DFT-LDA gives a (100) slab of In4GaAs4Sb (I-4m2) (film 8.6 angstroms in thickness) an ionisation energy of 4.78 eV.

HSE06 hybrid DFT gives a (100) slab of ordered CdSe0.5Te0.5 (P4/nmm) (film 4.2 angstroms in thickness) (remark: doubtful: this k-mesh is coarse for a metal) an electron affinity (EA) of 3.84 eV.

r2SCAN meta-GGA gives Ir3Zn (I4/mmm) an a-axis length of 3.839 Å, a lattice parameter c of 7.585 Å, a ρ of 19.07 g cm⁻³, an average nearest-neighbour interatomic distance of 2.698 Å and a shortest interatomic distance d_min of 2.698 Å.

rMS-RPBEl gives a (100) slab of Li4OBr2 (I4/mmm) (film 3.9 angstroms in thickness) an ionisation energy of 5.58 eV.

HISS predicts that the (11-20) surface of BaVF6 (R-3m) (3.7 Å film) has an electron affinity (EA) of 4.53 eV.

LMBJ gives an As_Se center (site 3 of 3) in Mg3Zn5S5Se3 (Pm) (on 1 of 6 sublattice sites) (remark: doubtful: the moment doesn't fit the electron count, so bands are partly filled on this k-mesh) a M_tot per cell of 0.778 μB and a largest local spin magnetic moment μ_spin of 0.259 μB.

PBEsol+DMFT predicts that a (100) slab of Pt6Ni5Al (C2/m) (film 6.5 angstroms in thickness) has a calculated electronic band gap of 0.00 eV.

MACE-MPA-0 (machine-learned potential) gives Nb5Rh (P2/m) a bulk modulus B_0 of 213 GPa.

DD-r²SCANH gives an In_Ti center in Ba2ZrTiO6 (Fm-3m) (on 1 of 4 sublattice sites) a calculated HOMO-LUMO energy gap ΔE_HL of 0.000 eV and a largest local spin magnetic moment μ_spin of 0.100 μB.

r2SCAN meta-GGA gives CaMg2Cu2 (P-1) an atomic volume of 21.3 A^3/atom.

HISS predicts that the (100) surface of SrPd2InSi (P4/nmm) (6.5 Å film) (remark: doubtful: it includes the strain energy of another functional's geometry) has a surface energy σ of 0.89 J m-2.

vdW-DF-cx predicts that the (110) surface of Cd3HgSe4 (Pmc21) (11.3 Å film) has an ionisation energy of 5.70 eV.

DFT (PBEsol) gives an Y_i^{0} center in MgY2Cu2 (P4/mbm) (cell size N_atoms = 30) a density of states N(E) averaged over approximately E_F ± 0.4 eV of 0.742 states/eV per atom.

HISS gives the (001) surface of KAuI4 (P21/c) (13.5 Å film) a calculated minimum direct band gap of 1.629 eV.

HSE06 hybrid DFT predicts that a Sn_Mg center in MgAl2O4 (Cmcm) (on 1 of 6 sublattice sites) has an a-axis length of 2.818 Å, a b lattice parameter of 9.255 Å, a lattice parameter c of 9.497 Å, a mean dopant–neighbour distance over the 6 closest atoms of 2.337 Å and an atomic volume change ΔΩ/Ω_0 of 4.239 %.

HSE06 hybrid DFT gives the (100) surface of BeHg3S4 (I-42m) (8.4 Å film) an average nearest-neighbour interatomic distance of 2.229 Å, a film thickness (nucleus to nucleus) of 8.772 Å and a shortest interatomic distance d_min of 2.037 Å.